Computed values

Al2PtCa (R3m)
functional: r²SCAN
DOS at EF: 0.39 per eV per atom

Cu2PdNi (P4/mmm)
functional: r²SCAN
DOS at EF: 0.58 per eV per atom

Zn3Rh4Zr2 (C2/m)
functional: r²SCAN
DOS at EF: 0.42 per eV per atom

Pd8Ca3Ba (P3m1)
functional: r²SCAN
DOS at EF: 0.26 per eV per atom

Al2Au4Pu3 (C2/m)
functional: r²SCAN
DOS at EF: 0.83 per eV per atom

NaVSe2 (R-3m)
functional: r²SCAN
DOS at EF: 0.15 per eV per atom

Ni2Sc5Ge (I4/mcm)
functional: r²SCAN
DOS at EF: 0.96 per eV per atom

Pt2Ni13 (P-1)
functional: r²SCAN
DOS at EF: 0.94 per eV per atom

TiCu2Zn (F-43m)
functional: r²SCAN
DOS at EF: 0.44 per eV per atom

Co4Ni2Ir3 (C2/m)
functional: r²SCAN
DOS at EF: 1.00 per eV per atom

CuPd2 (P6_3/mmc)
functional: r²SCAN
DOS at EF: 1.15 per eV per atom

SnCu2Pd3 (Cmmm)
functional: r²SCAN
DOS at EF: 0.33 per eV per atom

GaCuPt2Y (I-4m2)
functional: r²SCAN
DOS at EF: 0.40 per eV per atom

Sn5Au7 (P-1)
functional: r²SCAN
DOS at EF: 0.36 per eV per atom

V2Mo2Al3 (R-3m)
functional: r²SCAN
DOS at EF: 0.85 per eV per atom

Cu2RhY (I4/mmm)
functional: r²SCAN
DOS at EF: 0.25 per eV per atom

Pd6AuAl (P4/mmm)
functional: r²SCAN
DOS at EF: 0.88 per eV per atom

Al2RePa (P2_1/m)
functional: r²SCAN
DOS at EF: 0.61 per eV per atom

Nb4NiSi (P4/mcc)
functional: r²SCAN
DOS at EF: 0.86 per eV per atom

HfZrCu2Ga2 (P-6m2)
functional: r²SCAN
DOS at EF: 0.22 per eV per atom

Pd2CuAl (P4/mmm)
functional: r²SCAN
DOS at EF: 0.18 per eV per atom

Pt2La5Si2 (Cmce)
functional: r²SCAN
DOS at EF: 0.90 per eV per atom

MoVTe4 (Cm)
functional: r²SCAN+rVV10
DOS at EF: 0.31 per eV per atom

AlAuV (P4/nmm)
functional: r²SCAN
DOS at EF: 0.48 per eV per atom

InMgCaSr (F-43m)
functional: r²SCAN
DOS at EF: 0.54 per eV per atom

CuAsF6 (Fm-3m)
functional: r²SCAN
DOS at EF: 0.12 per eV per atom

ZnIr2Ba3 (P2_1/c)
functional: r²SCAN
DOS at EF: 0.42 per eV per atom

Ru3Ta2Ca (P4/mmm)
functional: r²SCAN
DOS at EF: 0.28 per eV per atom

MgZr2Cu6 (P6/mmm)
functional: r²SCAN
DOS at EF: 0.55 per eV per atom

GaIn3Ca2 (P3m1)
functional: r²SCAN
DOS at EF: 0.13 per eV per atom

Sc6Ni2Sb (Immm)
functional: r²SCAN
DOS at EF: 0.76 per eV per atom

TaTi (P2_1/m)
functional: r²SCAN
DOS at EF: 1.09 per eV per atom